* Zn$_{2}$FeO$_{3}$ (I$\bar{4}$m2, #119): r2SCAN+U net magnetization 0.00 μ_B/atom
* K$_{3}$Mo$_{4}$O$_{12}$ (P4/mmm, #123): r2SCAN net magnetization 0.00 μ_B/atom